First-principles data

According to r2SCAN, N3 Si1 Sr3 (space group R-3) (remark: doubtful: the gap is so narrow that the bands may be inverted) has a direction-averaged hole mass mh (harmonic mean) of 0.579 mₑ.
At the HSE06+D3 level, S2 Se2 Si1 Sn1 (space group P1) shows a direction-averaged hole mass mh (harmonic mean) of 0.530 mₑ.
According to rVV10, an isolated sheet of Hf1 S3 Se3 Zr2 (space group R3) (number of layers: 2) has a direction-averaged hole mass mh (harmonic mean) of 0.220 mₑ.
At the PBEsol level, Ba3 Bi1 Cl3 Sb2 Sr3 (space group Cm) shows a direction-averaged hole mass mh (harmonic mean) of 0.464 mₑ, a Hill shear modulus of 10.37 GPa, a Hill-averaged Young's modulus of 26.92 GPa, a Γ-point frequency of the computational cell's topmost phonon branch of 133.3 cm⁻¹, an enthalpy of mixing ΔH_mix from the R3m end members BaSrSbCl and BaSrBiCl of 0.066 meV atom⁻¹ and a Voigt-Reuss-Hill Poisson ratio ν_VRH of 0.297.
At the TPSS level, a sheet of In2AlGaS3Se (remark: doubtful) shows a direction-averaged hole mass mh (harmonic mean) of 3.279 mₑ.
At the PBEsol level, Ag1 Au1 La4 Li2 O4 Se4 (space group I-42m) shows a direction-averaged hole mass mh (harmonic mean) of 0.482 mₑ and an enthalpy of mixing ΔH_mix from the P-4m2 end members LiLa2AgO2Se2 and LiLa2AuO2Se2 of -0.199 meV atom⁻¹.
At the rMS-RPBEl level, O6 Po1 Pt1 Sr1 (space group P312) (remark: doubtful) shows a direction-averaged hole mass mh (harmonic mean) of 1.946 mₑ.
At the revTPSS level, Bi3 In4 La1 O12 (space group Pm) (remark: doubtful) shows a direction-averaged hole mass mh (harmonic mean) of 3.056 mₑ.